clean TiN(100) surface, reaction [C6H5N]H* + Mo(NMe2)4 → [C6H5N]Mo(NMe2)3* + HNMe2 (Mo(NMe2)4 = tetrakis(dimethylamido)molybdenum) at a full inhibitor layer of aniline (bound by aniline → C6H6N* + ½ H2; 4.5 per nm²), less one molecule per cell,, cell footprint 1.78 nm²
functional: r2SCAN+rVV10
remark: not checked against measurements
transition-state energy referenced to the reactants at infinite separation: 1.22 eV
reaction barrier from the adsorbed state: 1.99 eV
reaction energy to the adsorbed products, relative to the separated reactants: 0.72 eV
reaction energy between isolated reactants and isolated products: 0.45 eV

a-Al$_2$O$_3$ (7.2 OH/nm²), reaction O-H* + MoO2Cl2 → O-MoO2Cl* + HCl at a full inhibitor layer of (diethylamino)trimethylsilane (bound by SiMe3(NEt2) + H* → SiC3H9* + C4H11N; 2.7 per nm²), less one molecule per cell,, cell footprint 1.11 nm²
functional: r2SCAN+rVV10
remark: not checked against measurements; one patch of a glass that a learned potential made; the slab has a lower form
transition-state energy referenced to the reactants at infinite separation: -0.07 eV
reaction barrier from the adsorbed state: 1.18 eV
reaction energy to the adsorbed products, relative to the separated reactants: -0.63 eV
reaction energy between isolated reactants and isolated products: -0.24 eV

amorphous SiO2 with 4.1 OH per nm², reaction [C4H10O2Si]H* + RuO4 → [C4H10O2Si]ORuO2(OH)* at a full inhibitor layer of butyltrihydroxysilane (bound by Si(nBu)(OH)3 + H* → SiC4H11O2* + H2O; 2.8 per nm²), 1.45 nm² cell
functional: rev-vdW-DF2//r2SCAN+rVV10
remark: not checked against measurements; one patch of a glass that a learned potential made; the slab has a lower form
transition-state energy referenced to the reactants at infinite separation: 0.78 eV
reaction barrier from the adsorbed state: 1.10 eV
reaction energy to the adsorbed products, relative to the separated reactants: -0.56 eV

amorphous Si$_3$N$_4$ with 4.3 NH$_2$ and 4.3 NH per 100 Å² of surface, reaction [C5H7O2]* + Hf(OiPr)4 → OiPr* + [C5H7O2]Hf(OiPr)3 (Hf(OiPr)4 = tetraisopropoxohafnium) at a full inhibitor layer of acetylacetone (enol) (bound by Hacac + NH2* → C5H7O2* + NH3; 3.4 per nm²), less one molecule per cell,, cell footprint 1.16 nm²
functional: r2SCAN+rVV10
remark: not checked against measurements; its edge-sharing tetrahedra may be unusually reactive; one patch of a glass that a learned potential made; the slab has a lower form
transition-state energy referenced to the reactants at infinite separation: 1.66 eV
reaction energy to the adsorbed products, relative to the separated reactants: -0.73 eV
reaction energy between isolated reactants and isolated products: -0.63 eV

clean Ru(0001), reaction HfI4 → HfI3* + I* at a full inhibitor layer of acetylacetone (enol) (bound by Hacac → C5H7O2* + ½ H2; 2.5 per nm²), less one molecule per cell,, cell footprint 1.57 nm²
functional: r2SCAN+rVV10
remark: not checked against measurements; from a constrained structure, not a true saddle; the inhibitors move aside, over an unknown barrier
transition-state energy referenced to the reactants at infinite separation: -3.90 eV
shift of the transition-state energy by the inhibitor, inhibited less uninhibited surface, each at its best site: 1.67 eV

a-HfO$_2$ (6.7 OH/nm²), reaction O-H* + MoO2Cl2 → O-MoO2Cl* + HCl at a full inhibitor layer of trimethoxy(propyl)silane (bound by Si(nPr)(OMe)3 + H* → SiC5H13O2* + CH4O; 2.5 per nm²), less one molecule per cell,, cell footprint 1.19 nm²
functional: ωB97M-V//r2SCAN+rVV10
remark: not checked against measurements; an unconfirmed saddle; one patch of a glass that a learned potential made
transition-state energy referenced to the reactants at infinite separation: -0.53 eV
reaction barrier from the adsorbed state: 0.99 eV
shift of the transition-state energy by the inhibitor, inhibited less uninhibited surface, each at its best site: 0.56 eV

clean W(110), reaction [C2H5S]* + HfCl4 → Cl* + [C2H5S]HfCl3* at a full inhibitor layer of ethanethiol (bound by EtSH → C2H5S* + ½ H2; 6.1 per nm²), less one molecule per cell,, cell footprint 1.48 nm²
functional: r2SCAN+rVV10
remark: not checked against measurements; the top may be a constrained point on the way into the layer
transition-state energy referenced to the reactants at infinite separation: -0.14 eV

amorphous carbon-doped silicon oxide (SiCOH) with a methyl/Si molar ratio of one third (represented by Si$_{30}$C$_{10}$O$_{55}$H$_{30}$), reaction Si-O + H2 → Si-H + H-O of one molecule with one Si-O bond, one bond chosen as representative, 1.61 Å long, coordination 4 O at the attacked Si and 2 Si at the leaving O, angle at that O 142°
functional: rev-vdW-DF2 on r2SCAN+rVV10 geometries
remark: barely checked against measurements; the glass is a bond-switching model; probably about 0.2 eV too low, to judge by coupled cluster on molecules
ΔE‡ (relative to the separated gas molecule and glass): 2.55 eV
reaction barrier measured from the molecule's most stable state beside the bond: 2.66 eV